amorphous InGaZnO4 generated with a cooling rate of 3 K/ps, metal with a share of the trapped electrons at an O vacancy (charge 0); LAK ΔSCF on r2SCAN geometries (remark: not checked against measurements; a learned potential made the glass); core-level Ga 2p binding-energy shift (relative to its element's mean in the defect-free film, mean over 19 sites where that is Ga): -0.42 eV; core-level Ga 2p binding-energy shift (relative to its element's mean in the defect-free film, lowest of 19 sites where that is Ga): -0.93 eV; core-level Ga 2p binding-energy shift (relative to its element's mean in the defect-free film, highest of 19 sites where that is Ga): 0.11 eV; scatter (1σ) of the core-level Ga 2p binding-energy shift (over 19 sites where that is Ga): 0.28 eV
monoclinic Ga2O3, copper diffusing interstitially, path: the lowest for long-range travel along one line, charge +2; hybrid DFT (HSE06) (remark: a rival form or path lies close; not checked against measurements); migration volume (positive if pressure raises the barrier): -1.2 Å³
surface-bound CH3NCH on IrSi (011) in the b < a < c axis setting, Si-terminated; rev-vdW-DF2; shortest bond from adsorbate C to surface Ir: 2.00 Å; shortest bond from adsorbate C to surface Si: 2.43 Å; shortest bond from adsorbate N to surface Si: 1.84 Å; C-H bond length within the adsorbate: 1.10 Å; longest C-N bond length within the adsorbate: 1.45 Å
bare AlN(10-10), band of the symmetric C-H stretch of CH3 bonded to Si (2 modes per cell) at the reacting site after the step SiMe3(NMe2) → SiMe3* + NMe2*, 0.9 nm² cell; r2SCAN+rVV10 (remark: the product may have lower forms); mean length of the stretching bonds: 1.095 Å; Cartesian force constant between the bond's two atoms (along the bond): 29.8 eV/Å²
(101) surface of α-cristobalite SiO2 with Si-CH3 groups at a coverage of 4.9 nm⁻², surface C atom (bonded to 3 H, and to N of the adsorbate; 2.3 Å above the adsorbate-free surface's top heavy atom) beside reacted Sn(NMe2)4 (split into C7H21N3Sn (with CH3 from the slab, with no bond to the surface) and C2H6N (on Si)), coverage = 0.61/nm2; HSE06 ΔSCF on r2SCAN+rVV10 geometries (remark: its lab check passed, but had no case like this; other products may be lower); core-level C 1s binding energy (from the vacuum level of the adsorbate-free surface, calibrated to one measured line): 290.98 eV
β-ZrF4(100) with one added ZrF4 unit, reaction Zr* + 4 F* + HNMe2(g) → ZrF3(NMe2)(g) + HF(g) at the added Zr atom (originally bonded to 6 F), 1.54 nm² slab cell; rev-vdW-DF2//r2SCAN+rVV10 (remark: r2SCAN+rVV10 missed its lab check on which materials etch); overall reaction energy per atom removed: 2.42 eV
the third intermediate in the aqueous cleavage of the Hf-O bond of Hf(OH)3-OZr(OH)3 (a cluster model of doped or mixed HfO2) by H3PO4, 3 further explicit waters, etchant at 1 mol/L, a path on which the metal first binds the new group; at this point: with the bond whole and a new group other than water on the metal; ωB97M-V/SMD//B3LYP-D4; Hf-O Wiberg bond order (bond to the leaving group): 0.48; intrinsic atomic orbital charge on the central Hf: 1.74 e; intrinsic atomic orbital charge on the leaving O: -0.82 e
amorphous phase of In-Ga-Zn-O with 2:1:1 cation stoichiometry, O atom (bonded to 3 In and 1 Ga at 2.10 to 2.25 Å), undefected host, quenched structure no. 2; HSE06 on r2SCAN geometries (remark: such values missed their lab check; a learned potential made the glass); quadrupole coupling C_Q of ¹⁷O: 2.05 MHz
aqueous-phase ligand exchange [Cu(H2O)6]²⁺ + C6H5O7³⁻ → [Cu(C6H5O7)(H2O)3]⁻ + 3 H2O, ligand, in any protonation state: citrate; PBE0-D3(BJ)/SMD//B3LYP-D4 with no outer waters (remark: the same calculation in ωB97M-V/SMD missed its lab check; the method's mean absolute error on like measurements is 8.8 log units); log10 of the binding constant at 25 °C: 23.2
4H-SiC [P63mc], Cd on Si's site, on the hexagonal site of Si, net spin 2 μB at charge 0 and 1 μB at charge -1; HISS (remark: such values missed their lab check); emission width at 0 K (electron capture at charge 0): 0.41 eV; emission width at 0 K (hole capture at charge -1): 0.34 eV
gas-phase dissociation BaMe2 → BaMe + CH3; B2GP-PLYP-D3(BJ)//ωB97X-D3(BJ) (remark: not checked against measurements); bond dissociation energy at 0 K: 1.91 eV
a Ga dangling bond (backed by three N) near the interface of Al2SiO5 on GaN(0001), 0.9 Å into the GaN from interface 1, the Ga face, (0001), of GaN against Al2SiO5, total charge 0, reaction: Ga• + H2 → Ga-H + H; hybrid DFT (HSE06) (remark: one path at one site in one model; the released atom ends up bonded, not free; not checked against measurements); forward barrier: 0.60 eV
N on O's site in amorphous In-Ga-Zn oxide (In:Ga:Zn = 1:3:2), at an O site originally bonded to Ga at 1.84 Å, Ga at 1.85 Å, Zn at 1.99 Å, Fermi level at the conduction band minimum, against ½N2 and ½O2; DFT (r2SCAN) (remark: a learned potential made the glass; not checked against measurements, and a related check on crystals missed; a single hole may be bound too weakly; one site in one model); formation energy (charge 0): 4.41 eV
amorphous In-Ga-Zn oxide (In:Ga:Zn = 2:1:2), O atom (bonded to 3 In and 1 Ga; 3.74 Å from the defect) at an O vacancy (charge +2; the missing O was bonded to 2 In and 1 Zn; nearest metals In at 2.3 Å, In at 2.4 Å, Zn at 2.8 Å, In at 2.8 Å and In at 3.1 Å); DFT (r2SCAN) (remark: not checked against measurements; a learned potential made the glass; without the cell's charged background, about 0.2 eV higher per unit of positive charge; with the core hole its sign may differ); initial-state O 1s binding-energy shift (relative to its element's mean in the defect-free film): 0.29 eV; initial-state O 1s binding-energy shift (relative to the same atom without the defect): 0.02 eV
gas-phase reaction HfI4 + SiF(OH)(OSiH3)2 → Hf(OSiF(OSiH3)2)I3 + HI, second reactant: a molecular model of a silanol beside a fluoride; surface modeled: silica; transition-state theory with Eckart tunneling on PBE0-D3(BJ)//ωB97X-D3(BJ) (remark: not checked against measurements; another of the model's groups binds in the highest saddle, which may lie too low); log10 of the rate constant in cm³ molecule⁻¹ s⁻¹ (100 °C, high-pressure limit): -17.1; log10 of the rate constant in cm³ molecule⁻¹ s⁻¹ (200 °C, high-pressure limit): -17.1; log10 of the rate constant in cm³ molecule⁻¹ s⁻¹ (300 °C, high-pressure limit): -17.0; log10 of the rate constant in cm³ molecule⁻¹ s⁻¹ (400 °C, high-pressure limit): -16.9
Ga-doped m-Hf0.5Zr0.5O2 (P21/c), 12.5 cat% Ga, with 3.12% compensating O vacancies, +2% biaxial strain relative to the polar phase's (111) plane, lowest-energy orientation for this phase, one Hf14Zr14Ga4O62 SQS cell; DFT (r2SCAN) (remark: not checked against measurements); mean static permittivity (at fixed strain): 19.9; static permittivity normal to the film (at fixed strain, with its long axis at about 55° to the film's normal, its twofold axis at about 55° to the film's normal and the normal within its obtuse angle): 20.7; mean optical permittivity: 4.71; lowest principal static permittivity (at fixed strain): 17.8; middle principal static permittivity (at fixed strain): 20.7; highest principal static permittivity (at fixed strain): 21.2